First-principles data

At the PBEsol level, the point defect Si_Ga (8-fold site) in tetragonal Al₄BaGa₃ in P4/mmm, tetragonal (1 out of 24) shows a substitution energy of 0.2 eV.
According to r²SCAN, the point defect H_O (5-fold site) in YAP (AlO₃Y) (with 4.17% hydrogen) has a net spin moment of the cell of 1 μB and a largest spin moment on one atom of 0.116 μB.
At the vdW-DF-cx level, the (001) surface plane of triclinic BaIrO₅ in P1̄, triclinic (13.2-Å-thick slab) shows a density of states within about 0.2 eV of the Fermi level of 0.671 states/eV per atom.
At the HISS level, an isolated sheet of monoclinic RhS₃Sb in P2₁/m, monoclinic (3 layers thick) shows an electron affinity of 4.5 eV.
At the Stillinger-Weber (force field) level, rhombohedral Cd₃Hg₂SeTe₄ in R3m, rhombohedral shows a lowest optical phonon at the zone centre (negative if imaginary) of 25.97 cm⁻¹.
At the WC level, orthorhombic NiRh₄ in Immm, orthorhombic shows a density of states within about 0.2 eV of the Fermi level of 1.502 states/eV per atom.
According to PBEsol, the (110) surface plane of cubic IrMgRuTa in F4̄3m, cubic (6.6-Å-thick slab) has a surface energy of 2.5 J/m².
At the PBEsol level, the (100) surface plane of tetragonal Co₅IrNi in I4mm, tetragonal (5.1-Å-thick slab) shows a mean distance to the nearest neighbour of 2.365 Å.
According to BEEF-vdW, a neutral Te vacancy (site 3 of 4) in MgCd6Se3Te4 in R3m (42-atom cell, from the pure elements) (remark: doubtful: it includes the strain energy of another functional's geometry) has a formation energy of 1.9 eV.
According to PET-MAD-S 1.6 (machine-learned potential), monoclinic BaS₄Ti in C2/c, monoclinic has a shear modulus (Hill average) of 13.44 GPa, a Young's modulus (Hill average) of 35.63 GPa, a Poisson's ratio (Hill average) of 0.325, a longitudinal speed of sound in a polycrystal of 4.089 km/s, a transverse speed of sound in a polycrystal of 2.082 km/s and an elastic Debye temperature of 228.8 K.
At the HSE06 level, the point defect Ta_Al in rhombohedral AlBiO₃ (1 out of 8) (remark: doubtful: it includes the strain energy of another functional's geometry) shows a substitution energy of 2.6 eV.
At the MACE-MPA-0 (machine-learned potential) level, Hf5CdSi4 in Imma (far pair) shows an interaction energy of the pair (negative for attraction) of 0.408 eV.
According to HSE06, the (112̄0) surface plane of trigonal Cs₂O₆PdTe in P3̄m1, trigonal (6.4-Å-thick slab) has an ionization potential of 6.8 eV.
According to r²SCAN, orthorhombic IrNb₁₄Ta in Cmmm, orthorhombic has a density of states within about 0.4 eV of the Fermi level of 1.134 states/eV per atom.
At the PBEsol level, the point defect Crᵢ⁰ in monoclinic Cl₄CrLi₂ in C2/c, monoclinic (28-site supercell, all Δμ = 0 relative to the elemental phases) (remark: not the ground state) shows a formation energy of 2.9 eV.
At the r²SCAN level, the point defect Nb_Ti (next to 3 C and 3 N) in trigonal CMo₂N₃Ti₂ in P3m1, trigonal (1 out of 8) shows a lattice constant a of 2.896 Å, a lattice constant c of 11.10 Å, a mean distance from the doped site to its 6 nearest neighbours of 2.203 Å and a change in volume per atom of 0.906 %.
According to r²SCAN, the point defect Na_Pd in CoO₂Pd delafossite (1 out of 7) has a lattice constant a of 2.833 Å, a lattice constant c of 17.85 Å, a mean distance from the doped site to its 2 nearest neighbours of 2.089 Å and a change in volume per atom of 1.087 %.
According to r²SCAN, the point defect Al_Ga (3-fold site) in hexagonal Ba₄Ga₅InSr in P6̄m2, hexagonal (1 out of 20) has a lattice constant a of 6.019 Å, a lattice constant c of 10.88 Å, a mean distance from the doped site to its 3 nearest neighbours of 2.641 Å and a change in volume per atom of 0.368 %.
According to HSE06, tetragonal CoIrW₂ in P4/mmm, tetragonal has a density of states within about 0.4 eV of the Fermi level of 0.371 states/eV per atom.
At the r²SCAN+SOC level, the (100) surface plane of tetragonal LaMg₂Pd₂ in I4/mmm, tetragonal (6.2-Å-thick slab) shows a work function of 3.6 eV.
According to MACE-MPA-0 (machine-learned potential), tetragonal Al₃MnNi₂ in P4/mmm, tetragonal has a shear modulus (Hill average) of 60.12 GPa, a Young's modulus (Hill average) of 156.3 GPa, an elastic constant C11 of 214.0 GPa, an elastic constant C12 of 101.0 GPa, an elastic constant C13 of 120.6 GPa and an elastic constant C33 of 123.3 GPa.
According to LDA, an isolated sheet of trigonal AgP₂ScSe₆ in P3̄1c, trigonal (1-layer) has an electron affinity of 4.1 eV.
At the r²SCAN level, a neutral Mg vacancy (4-fold site) in Mg5Zn4Al4 in P-1 (26-atom cell) shows a mean outward shift of the defect site's first shell of neighbours of -0.262 Å and a largest shift of a host atom of 0.275 Å.
According to HSE06, the point defect Pb_Y in orthorhombic N₇Sc₅Y₂ in Immm, orthorhombic (1 out of 4) (remark: doubtful: a missing or small moment may come from starting with too little spin, or none) has a theoretical gap between filled and empty levels of 0.000 eV.
At the r²SCAN level, tetragonal Al₄Ca₂PdPt₃ in P4̄m2, tetragonal shows a density of states within about 0.4 eV of the Fermi level of 0.456 states/eV per atom.
At the HSE06 level, the (110) surface plane of tetragonal Mo₄TaW₂ in I4mm, tetragonal (6.7-Å-thick slab) shows a density of states within about 0.2 eV of the Fermi level of 0.772 states/eV per atom.
According to HSE06, the point defect Cl_O (site 1 of 2) in paramelaconite (Cu₄O₃) (1 out of 12) has a net spin moment of the cell of 7 μB and a largest spin moment on one atom of 0.721 μB.
According to MACE-MPA-0 (machine-learned potential), the (010) surface plane of orthorhombic CrIr₅ in Cmmm, orthorhombic (22.7-Å-thick slab) has a surface energy of 2.6 J/m².
At the r²SCAN level, the point defect Re_Si in tetragonal SiZr₂ in I4/mcm, tetragonal (with 25% rhenium) shows a density of states within about 0.4 eV of the Fermi level of 0.805 states/eV per atom.
According to r²SCAN, the point defect Ni_Au in rhombohedral As₂AuCs₅ in R3̄m, rhombohedral (1 out of 4) has a lattice constant a of 6.241 Å, a lattice constant c of 28.36 Å, a mean distance from the doped site to its 2 nearest neighbours of 2.291 Å and a change in volume per atom of -0.923 %.
According to PBEsol, the (010) surface of BaCaSn in Pnma (7.9 Å film) has a surface energy of 0.7 J/m².
According to vdW-DF-C09, the (001) surface plane of orthorhombic Au₂LaNi in Cmcm, orthorhombic (11.2-Å-thick slab) has a work function of 4.1 eV.